DFT results

optB88-vdW on rev-vdW-DF2 geometries gives an ordered monolayer of the thiol C2H6S (R-SH → RS* + ½ H2, R = ethyl) on clean Al(111) (3.63 molecules per nm², 1 per cell) (remark: not checked against measurements; noisy by about 0.05 eV) a work function of the uncoated surface of 4.23 eV. optB88-vdW on rev-vdW-DF2 geometries predicts that an ordered monolayer of the amine C4H11N (R-NH2 → RNH2*, R = butyl) on clean Cu(110) (3.72 molecules per nm², 1 per cell) (remark: not checked against measurements; noisy by about 0.05 eV) has a work function of the uncoated surface of 4.75 eV. r2SCAN+rVV10 on rev-vdW-DF2 geometries predicts that an ordered monolayer of the amine C4H11N (R-NH2 → RNH2*, R = butyl) on bare Au(111) (5.49 molecules per nm², 2 per cell) (remark: not checked against measurements; without the herringbone reconstruction) has a work function of the uncoated surface of 5.28 eV. rev-vdW-DF2 predicts that an ordered monolayer of the carboxylic acid C13H26O2 (R-COOH → RCOO* + ½ H2, R = dodecyl) on clean Nb(110) (5.21 molecules per nm², 2 per cell) (remark: not checked against measurements) has a work function of the uncoated surface of 4.68 eV.